DFT results

In2Ga2SSe3, sheet, -1.5% biaxial strain in its plane
functional: DFT-PBEsol
E_strained − E_unstrained: 3.926 meV/atom
average in-plane stress (tensile positive): -1.284 N/m

Na2PtH6 (space group Fm-3m, no. 225), (001)-plane biaxial strain: +3%, cell clamped out of plane
functional: DFT-PBEsol
avg. NN distance r_NN: 1.859 Å
shortest H–neighbor distance in the first coordination shell: 1.645 Å
distance from H to its farthest first-shell neighbor: 1.645 Å

TaWMo2 (space group P2/m, no. 10)
functional: SCAN
remark: doubtful: it includes the strain energy of another functional's geometry
enthalpy of formation: -0.08 eV/atom

HgZn3S4 (space group P-4m2), +1.2% biaxial strain in the (001) plane
functional: Stillinger-Weber (force field)
cell volume per atom: 21.2 Å³ per atom

LiCdF3 (space group Pm-3m, no. 221)
functional: PET-MAD-S 1.6 (machine-learned potential)
remark: without LO-TO splitting
highest-frequency Γ mode without LO–TO splitting: 618 cm⁻¹

TiNbAlC (space group P-6m2, no. 187), ordered, space group P-6m2, 0% unlike pairs
functional: PET-MAD-S 1.6 (machine-learned potential)
polycrystalline transverse sound velocity: 4.711 km s⁻¹
θ_D from elastic constants: 639.0 K

ordered Hf0.5Zr0.5O2 (space group I41/a, no. 88), -0.8% uniaxial strain parallel to [001]
functional: DFT-PBE
mean ε_trans: 0.079 %

ordered GaSe0.625S0.375 (space group P3m1, no. 156), (0001) in-plane biaxial strain of +1%
functional: SevenNet-0+D3(BJ) (machine-learned potential)
E_strained − E_unstrained: 1.425 meV/atom
average of the two in-plane principal stresses (tension taken as positive): 0.940 GPa